{"formula": "α-cristobalite SiO2(101) with a single-silanol density of 4.9 nm⁻²", "case": "band of the scissor of CH2 bonded to C and N (mixed with the antisymmetric deformation of CH3 bonded to C; 5 modes per cell) at the reacting site after the step O-H* + Hf(NEt2)4 → O-Hf(NEt2)3* + HNEt2, 1.6 nm² cell", "xc": "r²SCAN+rVV10", "remark": "such values missed their lab check in r2SCAN+rVV10; the product may have lower forms", "lowest harmonic normal-mode frequency within the band [cm⁻¹]": 1458, "harmonic wave number of the uppermost mode in the band [cm⁻¹]": 1500}
{"formula": "Si(100)-(2×1), with one H on each dimer atom", "case": "band of the bend of SiH bonded to three Si (8 modes per cell) at the reacting site after the step Si-H* + Hf(MeCp)2Me(OMe) → Si-Hf(MeCp)2(OMe)* + CH4, 1.2 nm² cell", "xc": "r²SCAN+rVV10", "remark": "the product may have lower forms", "lowest harmonic normal-mode frequency within the band [cm⁻¹]": 594, "harmonic wave number of the uppermost mode in the band [cm⁻¹]": 693}